Calculations on WMoS$_4$ (P$\bar{3}$m1, trigonal) with GLLB-SC yield a hole mass (harmonic mean over directions) of 0.836 m_e. With rSCAN, we obtain for ScGaP$_2$ (P3m1, trigonal) a hole mass (harmonic mean over directions) of 0.347 m_e.